According to r2SCAN with HSE06 band edges, S vacancy in MgSc2S4 [Fd-3m] (in the growth that favours it most) (remark: further charges may be stable) has a defect formation energy E^f for a mid-gap Fermi level of 0.51 eV.
At the r2SCAN+rVV10 with HSE06 band edges level, the Ni(V) defect in monoclinic vanadium oxide V2O5 [C2/m, no. 12] (atomic chemical potentials pinned by the products of host decomposition) (remark: further charges may be stable) shows a defect formation energy E^f for a mid-gap Fermi level of 2.96 eV.